Task: estimate the EAM (force field) result for TaPt6Al in P4/mmm.
Answer: shear modulus (Hill average) 43.06 GPa, Young's modulus (Hill average) 121.3 GPa, elastic constant C11 247.1 GPa, elastic constant C12 207.8 GPa, elastic constant C13 204.2 GPa and elastic constant C33 262.6 GPa

Task: estimate the DFT-r2SCAN result for MgP<sub>4</sub>Si<sub>2</sub>Zn in Cm.
Answer: volume 20.0 Å³/atom

Q: What does HSE06+D3(BJ) give for downeyite (selenious anhydride) (under +2.25% shear between [110] and [001])?
A: The computed band gap is 5.19 eV.

Task: estimate the DFT-r2SCAN result for Ag<sub>2</sub>As<sub>4</sub>Ba<sub>3</sub>Cd<sub>2</sub> in P-3m1 (remark: without LO-TO splitting).
Answer: highest zone-center phonon frequency 167 cm-1